DFT results

- monoclinic Ag1 O6 Se2 Sr1 (C2/c): hybrid DFT (HSE06) electronic permittivity 3.65, refractive index 1.91, birefringence 0.457, reflectance below the gap 0.098, electronic polarisability 18.4 Å³ per formula unit
- CuPt-ordered InGaAs₂ (R3m): hybrid DFT (HSE06) electronic permittivity 11.7, refractive index 3.42, birefringence 0.026, reflectance below the gap 0.299, electronic polarisability 18.9 Å³ per formula unit
- LiCoPO4 (C2/c): r2SCAN+U and HSE06 electronic permittivity 3.02, ionic permittivity 6.26, refractive index 1.74, birefringence 0.047, reflectance below the gap 0.073, electronic polarisability 6.61 Å³ per formula unit
- tetragonal Cu2 Hg1 S4 Si1 (I4̄2m): DFT (r2SCAN) electronic permittivity 8.34, ionic permittivity 4.70, refractive index 2.89, birefringence 0.149, reflectance below the gap 0.236, electronic polarisability 26.0 Å³ per formula unit